Computed values

We ran DFT (r2SCAN) on Ag2 Au1 Ga4 Sr1 (I4/mmm) (remark: doubtful: it includes the strain energy of another functional's geometry) and found that its ΔE_mix vs. P4/mmm SrAg3Ga4 and P4/mmm SrAu3Ga4 is -2.224 meV/atom.